Calculated properties

Compound & Space group & System & Theory & Remark & Workfunction [eV] \\
\hline
Sc2Se(100) surface & #62 & 10.8 Å thick film & GGA-PBEsol & - & 3.56 \\
MnPdTe2 & #160 & atomically thin sheet, layer count 3 & HSE & doubtful & 5.19 \\
V7Sn(100) surface & #139 & 4.3 Å thick film & r²SCAN & - & 4.34 \\
Ti2VSn & P4/mmm & (110) surface, 4.7 Å film & GGA-PBEsol & - & 4.57 \\
Ti2TaNi(110) surface & #123 & 8.4 Å thick film & GGA-PBEsol & - & 4.30 \\
Nb3WMo6(010) surface & #11 & 9.0 Å thick film & GGA-PBEsol & - & 4.54 \\
Sc5Pt4Sn & P4/mmm & (110) surface, 9.2 Å film & HSE & - & 3.67 \\
CmPd3(111) surface & #221 & 4.7 Å thick film & r2SCAN+SOC & not the ground state & 3.90 \\
Sc2RuZn2(110) surface & #139 & 4.5 Å thick film & GGA-PBEsol & - & 4.08 \\
Pd5Ni(10-10) surface & #155 & 4.0 Å thick film & r²SCAN & - & 4.50 \\
HfTa2Ge2(101) surface & #127 & 12.5 Å thick film & r2SCAN+SOC & - & 3.94 \\
Sc2PdAg(110) surface & #123 & 11.7 Å thick film & r2SCAN+D3(BJ)-ATM & - & 3.54 \\
ScGe3(001) surface & #63 & 5.7 Å thick film & HSE & - & 4.28 \\
LaScNi2Sn2 & P-3m1 & (10-10) surface, 7.6 Å film & r²SCAN & - & 4.59 \\
Hf2GaN(10-10) surface & #194 & 5.5 Å thick film & HSE & doubtful & 4.19 \\
V4Al5(001) surface & #139 & 7.1 Å thick film & r²SCAN & - & 4.42 \\